We ran HISS on substitutional Ti on the La site in A-La₂O₃ (net spin moment: 1 μB for charge +2, 0 μB for charge +1) and found that its offset ΔQ of the potential energy curve minima for charge states +2 and +1 is 3.54 amu^½ Å and its maximum atomic displacement between charge states +2 and +1 is 0.21 Å.
We ran rev-vdW-DF2 on Al(N(CH₃)₂)F₂ adsorbed on Al/Ru-terminated RuAl(110) and found that its ΔE_ZPE,ads is 0.02 eV, its q_Bader(ads) is -0.10 e, its ΔΦ upon adsorption (1 adsorbate per 1.01 nm²) is 0.13 eV and its harmonic ν_max of the adsorbate is 3010 cm⁻¹.
We ran HSE06 on Mn at an interstitial site in ordered Hf₀.₅Zr₀.₅O₂ (Cmmm, no. 65) (remark: a lower state may be missing; this method missed its lab check on levels) and found that its free-to-bound emission linewidth at 300 K (electron capture in charge state +3) is 0.82 eV.
We ran HSE06 on substitutional Ir on the Zn site in wurtzite ZnO (charge +1, spin 1, about Cs symmetry, nucleus: Zn with 4 O at 1.95 to 1.96 Å, 3.4 Å from the atom with the most spin, mean of 2 alike) (remark: the isotropic part lacks core polarization) and found that its ⁶⁷Zn Fermi contact parameter a is 4.76 MHz and its ⁶⁷Zn dipolar hyperfine coupling T (A∥ = a_iso + 2T) is 0.58 MHz.
When the reaction SiH4* + Cl* → SiH3* + HCl* on Si-terminated tetragonal MoSi2(112) precovered with 4.8 Cl per nm² (1.24 nm² cell) is calculated with r²SCAN+rVV10//rev-vdW-DF2 (remark: the same calculation in rev-vdW-DF2 missed its lab check on clean surfaces' barriers; the surface itself rearranges; the layer rearranges into a higher form than its reference, and a lower one may exist), the transition-state energy relative to the separately adsorbed reactants is 1.50 eV, the activation energy of the reverse reaction from the separately adsorbed products is 0.87 eV and the TS energy shift, covered minus clean surface, gas-referenced is 0.58 eV.
We ran r²SCAN on an O atom (bonded to 3 In; 2.71 Å from the defect) at interstitial H (charge -1; as H on metal; nearest metals Ga at 1.6 Å, In at 2.8 Å, In at 3.1 Å, In at 3.3 Å and Ga at 3.3 Å) in amorphous multicomponent oxide with In, Ga and Zn cations in a mole ratio of 4:1:1 (remark: not checked against measurements; a learned potential made the glass; usually not the lowest form at this charge; without the cell's charged background, about 0.2 eV higher per unit of positive charge; with the core hole its sign may differ) and found that its O 1s XPS binding energy shift (initial-state approximation) referenced to the mean of all O sites in the defect-free film is -0.60 eV and its initial-state contribution to the O 1s binding energy shift, referenced to the same atom with no defect present is -0.09 eV.
We ran r²SCAN+rVV10 on the reaction Si-O + H2S → Si-SH + H-O of one molecule with one Si-O bond in organosilica glass (SiCOH) with Si:CH3 = 3:1 (model composition Si₃₀C₁₀O₅₅H₃₀) (in the product structure for one 1.63 Å bond of the attacked SiO4 unit, selected for low transition-state energy, the leaving O bridging 2 Si at an angle of 126°) (remark: the glass is a bond-switching model) and found that its Si···O separation of the attacked centre and the leaving atom is 2.54 Å, its Si–S_mol distance at the attacked Si is 2.12 Å, its S(molecule)–H(transferred) distance is 2.44 Å and its O(leaving)–H(transferred) distance is 0.97 Å.
We ran rev-vdW-DF2 on IrCl(CO)₃* → IrCl(CO)₂* + CO* on the (110) face of IrAl, Al/Ir-terminated, with 2.0 CH₃CH(CH₂)CH₃ nm⁻² preadsorbed (slab cell with a surface area of 1.02 nm²) (remark: this method missed its lab check on clean surfaces' barriers; a bond is so stretched that an adsorbate may be little more than its pieces; an adsorbed state may be short-lived; it may split as it lands; further bonds break past the saddle) and found that its Ea from the adsorbed reactant is 0.40 eV.
We ran transition-state theory with Eckart tunneling on r²SCAN-D4//ωB97X-D3(BJ) on the gas-phase formation of GeCl₂(NH₂)₂ and HCl from GeCl₃NH₂ and NH₃ by protonolysis (remark: the same calculation in ωB97M-V missed its lab check on rates) and found that its log10(k∞/cm³ molecule⁻¹ s⁻¹) at 100 °C is -17.9, its log10(k∞/cm³ molecule⁻¹ s⁻¹) at 200 °C is -17.1, its log10(k∞/cm³ molecule⁻¹ s⁻¹) at 300 °C is -16.6 and its log10(k∞/cm³ molecule⁻¹ s⁻¹) at 400 °C is -16.2.
When the gas-phase abstraction Ru(MeCp)2 + H → Ru(cyclo[C(CH2)CHCHCHCH])(MeCp) + H2 is calculated with ωB97X-D3(BJ), the C–H interatomic distance for the bond that reacts in the first reactant is 1.10 Å, the C–H Mayer bond order in the first reactant (reacting bond) is 0.96, the Hirshfeld charge q_Ru in reactant 1 is 0.30 e and the Hirshfeld charge q(C) at the first reactant's reaction site is -0.11 e.
When Zn_4 cluster on graphene (lowest total energy among the structures sampled, no cluster-surface reaction) is calculated with PBEsol (remark: the same calculation in r2SCAN+rVV10 missed its lab check), the energy released per atom when isolated adatoms aggregate into the cluster (positive if exothermic) is 0.37 eV, the E_detach (one atom to an isolated adatom) is 0.91 eV, the energy per atom relative to the bulk metal is 1.16 eV, the average energy per atom needed to remove all atoms of the cluster from the surface to vacuum as free atoms is 0.42 eV and the splitting energy into 2-atom + 2-atom adsorbed clusters is 1.23 eV.
We ran r²SCAN on an O atom (bonded to 3 In and 1 Zn; 3.14 Å from the defect) at an O vacancy with one H 2.7 Å away (charge -1; as H on metal; the missing O was bonded to 3 In and 1 Zn; the metals nearest to the vacant site are In at 1.5 Å, In at 2.1 Å, Zn at 2.2 Å, In at 2.4 Å and In at 3.7 Å) in non-crystalline In-Zn oxide of metal composition In:Zn = 2:1 (remark: such values missed their lab check; a learned potential made the glass; it may ionize in a larger cell; metals trap two of the electrons, and in HSE06 such forms are almost never as stable as charge +1; the sign means little, as η is near 1) and found that its nuclear quadrupole coupling constant C_Q of ¹⁷O is -2.29 MHz and its EFG tensor asymmetry is 0.97.
We ran r²SCAN ΔSCF on r²SCAN+rVV10 geometries on a surface Cu atom (bonded to 7 Cu, and to Zn of the adsorbate; level with the adsorbate-free surface's top heavy atom; one of 4 alike) beside the adsorbed product of the step ZnEt2 → ZnEt* + Et* on pristine Cu(110) (0.93 nm⁻² coverage) (remark: its lab check passed, but had no case like this; the product may have lower forms) and found that its BE(Cu 2p3/2) relative to the Fermi edge with single-line experimental calibration is 932.54 eV, its ΔEB(Cu 2p3/2) relative to the substrate line is -0.26 eV, its Cu 2p3/2 initial-state shift vs. the substrate line is -0.49 eV and its final-state (screening) contribution to the Cu 2p3/2 binding energy shift from the substrate line is 0.23 eV.
We ran RPBE//rev-vdW-DF2 on dissociation of adsorbed SiH₂I₂ into SiH₂I* and I* on Si-terminated CoSi₂(111) bearing 0.7 ⁱPr-DAD per nm² (1.49 nm² cell, iPr-dad: 1,4-diisopropyl-1,4-diazabutadiene) (remark: not checked against measurements) and found that its reaction energy with each species adsorbed separately is -1.14 eV.
We ran PBEsol on La on Ti's site in a stack of amorphous HfO2 and amorphous SiO2 between TiN(001) electrodes with 1.7 more O per nm² (0.6 Å from the electrode's outer plane at interface 1 (with the amorphous HfO2), at a site bonded to 5 N + 1 O, 8.6×10¹³ per cm²) (remark: one site in one model; not checked against measurements) and found that its formation energy E_form at the metal electrode's Fermi level (chemical potentials from dhcp La and hcp Ti) is 2.77 eV.
We ran r²SCAN+rVV10 on the band of the antisymmetric Si-C stretch of CH3 bonded to Si (mixed with the rock of CH3 bonded to Si; the lower in wavenumber of 2 such; 2 modes per cell) at the reacting site after the step N-H* + SiMe3(NMe2) → N-SiMe3* + HNMe2 on amorphous Si3N4 with 4.3 NH2 and 4.3 NH per nm² (1.2 nm² cell) (remark: one small patch, and a learned potential made the glass; the product may have lower forms) and found that its mean bond distance of the stretching bonds is 1.874 Å, its bond-projected interatomic force constant in Cartesian coordinates is 14.3 eV/Å² and its contrib. of named motion to band is 49 %.
We ran r²SCAN+rVV10 on rev-vdW-DF2 geometries on an ordered monolayer of the amine C10H6F17N (R-NH2 → RNH2*, R = 1H,1H,2H,2H-perfluorodecyl) on bare Au(111) (remark: not checked against measurements; without the herringbone reconstruction; a small difference, which magnifies errors) and found that its differential reaction energy per molecule from 2.29 to 2.75 molecules/nm² (negative = favorable) is -1.7 eV and its differential reaction energy per molecule from 2.75 to 3.43 molecules/nm² (negative = favorable) is -1.4 eV.
When substitutional Ba on the Hf site adjacent to substitutional Ta on the Hf site in monoclinic HfO₂ (net spin moment: 1 μB for charge -2, 2 μB for charge -3) is calculated with DD-r²SCAN + one-dimensional multiphonon theory with HSE06 coupling (remark: the spin is unsure; the pair isn't bound at some charges; such values missed their lab check badly, and real capture can be far faster), the electron-capture cross section of the -2 charge state at 300 K, direct multiphonon process is 3.9e-19 cm².
When fluorine incorporated in place of oxygen in an amorphous In-Ga-O network (In-to-Ga ratio of 3 to 1) (parent site O, CN = 4: Ga 1.91 Å, In 2.20 Å, In 2.21 Å, In 2.33 Å, Fermi level: CBM, references: ½F₂, ½O₂) is calculated with DD-PBE0 (remark: a learned potential made the glass; not checked against measurements; one site in one model; includes a lasting rearrangement of the glass), the formation energy at charge +1 is -0.58 eV.
When an O atom (bonded to 2 In and 1 Ga; 2.90 Å from the defect) at an O vacancy (charge 0; the missing O was bonded to 2 In and 1 Ga; nearest metals Ga at 1.5 Å, In at 1.6 Å, In at 2.3 Å, In at 3.2 Å and In at 3.5 Å) in amorphous multicomponent oxide with In, Ga and Zn cations in a mole ratio of 10:1:1 is calculated with HSE06 on r²SCAN geometries (remark: such values missed their lab check; a learned potential made the glass), the nuclear quadrupole coupling constant C_Q of ¹⁷O is 5.34 MHz.
We ran optB86b-vdW on r²SCAN geometries on Li at an interstitial site in HfC (Fm-3m, no. 225) (remark: not checked against measurements) and found that its heat of solution of Li from bulk lithium is 3.60 eV.
When the etch step (*O)SiF3 + HF(g) + MeOH(g) → *OH + CH3OH(g) + SiF4(g) (HF breaking the last Si-O back bond, with MeOH as the proton's relay; once the site has reacted with 1 HF) on SiO₂(0001) (α-quartz, 9.7 geminal SiOH/nm²) (A_cell = 1.44 nm²) is calculated with HSE06-D3(BJ)//r²SCAN+rVV10, the theoretical Eg of the thin slab before reaction, surface states included is 7.45 eV, the vacuum-aligned HOMO level of the starting slab is -9.12 eV, the E_LUMO − E_vac of the slab before reaction is -1.67 eV, the theoretical post-step slab gap (thin slab, incl. surface states, free of gaseous products) is 7.41 eV, the E_HOMO − E_vac of the slab (after the step, any gaseous product desorbed) is -9.06 eV and the bottom of the slab's unoccupied states relative to vacuum at the end of the step, with any evolved gas removed is -1.65 eV.
We ran r²SCAN on HSE06 geometries on substitutional P on the Si site adjacent to a Si-on-Hf antisite in zircon-type HfSiO₄ (charge 0, spin 1/2, about C1 symmetry, nucleus: O with 2 Si at 1.66 to 1.78 Å and 1 Hf at 2.36 Å, 1.78 Å from the atom with the most spin) (remark: in a test radical the isotropic part was over 25% off the all-electron value) and found that its ¹⁷O Fermi contact term is -99.1 MHz and its axial component of the ¹⁷O hyperfine tensor, (A∥ − A_iso)/2 is -7.74 MHz.
When the gas-phase formation of Hf(CH₃CH₂O)(CH₃O)₃ and CH₃OH from Hf(CH₃O)₄ and CH₃CH₂OH by protonolysis is calculated with transition-state theory with Eckart tunneling on ωB97M-V//ωB97X-D3(BJ) (remark: this method missed its lab check on rates; overstated, as the saddle lies below the reactants), the log10(k∞/cm³ molecule⁻¹ s⁻¹) at 100 °C is -12.5, the log10(k∞/cm³ molecule⁻¹ s⁻¹) at 200 °C is -12.9, the log10(k∞/cm³ molecule⁻¹ s⁻¹) at 300 °C is -13.2 and the log10(k∞/cm³ molecule⁻¹ s⁻¹) at 400 °C is -13.3.
When an As-on-Ga antisite adjacent to a Ga vacancy in zincblende GaAs (F-43m, no. 216) (charge -2, spin 1/2, about Cs symmetry, nucleus: As with 2 Ga at 2.47 Å and 1 As at 2.50 Å, 4.36 Å from the atom with the most spin) is calculated with r²SCAN on HSE06 geometries (remark: the isotropic part lacks core polarization; in a test radical the isotropic part was over 25% off the all-electron value), the ⁷⁵As isotropic hyperfine coupling constant a_iso is -43.4 MHz and the axial hyperfine interaction parameter b for ⁷⁵As (where A∥ = a + 2b) is 43.2 MHz.
When the first transition state in the aqueous cleavage of the Si-Si bond of Si(SiH3)(OH)2-SiH3 (a cluster model of silicon) by water (6 further explicit waters, in pure water, associative path; at this point: Si-O forms and H transfer) is calculated with B3LYP-D4/C-PCM, the Si–Si(leaving group) distance is 2.435 Å, the imaginary frequency magnitude is 562 cm⁻¹, the forming Si–O bond distance is 1.955 Å and the angle between the incoming and leaving groups at the reaction center is 175 deg.
When Al–As bond cleavage in AlCl₂(H₂O)-AsH₂ (a cluster model of AlAs) by HCl in aqueous solution (extra explicit H2O: 3, etchant: 1 mol/L, preassociated, pathway: metal binds incoming ligand first) is calculated with LC-ωPBE-D3(BJ)/SMD//B3LYP-D4 (remark: this method missed its lab check; the vibrations don't confirm a saddle; includes the metal's uptake of water; the metal may hold too few waters), the Gibbs energy ΔG of the Al–As bond-breaking transition state TS3 at 25 °C referenced to infinitely separated reactants is -55.2 kJ mol⁻¹.
We ran r²SCAN+rVV10 on a loss peak (mostly the Si-H stretch of SiH2 bonded to Cl and Si) in the infrared difference spectrum (after less before, reacting groups only, field normal to the surface, 20 cm-1 line width) of the step SiH2Cl* → SiH* + HCl(g) (at two bonded surface atoms (Si-SiH2Cl and Si-H)) on otherwise hydrogen-covered silicon (110) face (1.3 nm² per periodic cell) (remark: not checked against measurements; the product may have lower forms) and found that its infrared (IR) absorption intensity lost per simulation cell, as for one line of the same height is 3.1 km/mol.
When an In atom (bonded to 6 O; 3.66 Å from the defect) at an O vacancy holding one H (charge +1; as H on metal; the missing O was bonded to 2 In and 1 Ga; nearest metals Ga at 1.9 Å, In at 2.1 Å, In at 2.7 Å, In at 3.3 Å and In at 3.5 Å) in non-crystalline In-Ga oxide of metal composition In:Ga = 2:1 is calculated with r²SCAN (remark: not checked against measurements; a learned potential made the glass; without the cell's charged background, about 0.2 eV higher per unit of positive charge; with the core hole its sign may differ), the In 1s XPS binding energy shift (initial-state approximation) referenced to the mean of all In sites in the defect-free film is -0.04 eV and the initial-state contribution to the In 1s binding energy shift, referenced to the same atom with no defect present is 0.06 eV.
When diffusion of interstitial Fe in Ti (P6₃/mmc, no. 194) is calculated with r²SCAN, the μ(Fe) at the transition state is 0 μ_B, the relaxation volume at the saddle point is 12.7 Å3 and the shortest Fe-Ti interatomic distance at the saddle point is 2.26 Å.
When substitutional Co on the In site in c-In₂O₃ (In site with O coordination number 6 and average bond distance 2.18 Å, supercell moment 1 μB for charge +1, 2 μB for charge 0, metastable atomic arrangement for charge 0) is calculated with DD-r²SCAN (remark: a lower electronic state was found; such values missed their lab check), the E_rel (q = +1, from the q = 0 geometry) is 0.90 eV, the Huang-Rhys parameter for charge state +1, from the relaxed geometry of charge state 0 is 21, the effective phonon energy at charge +1, +1/0 configuration coordinate is 39 meV, the E_rel (q = 0, from the q = +1 geometry) is 1.08 eV, the Huang-Rhys parameter for charge state 0, from the relaxed geometry of charge state +1 is 27 and the effective phonon energy at charge 0, +1/0 configuration coordinate is 36 meV.
We ran LAK on r²SCAN geometries on an In atom (bonded to 6 O at 2.16 to 2.32 Å) in non-crystalline In-Zn oxide of metal composition In:Zn = 5:1 (quenched structure 7, no defects) (remark: such values missed their lab check, which had only other elements; a learned potential made the glass) and found that its indium-115 quadrupolar coupling C_Q is -131 MHz.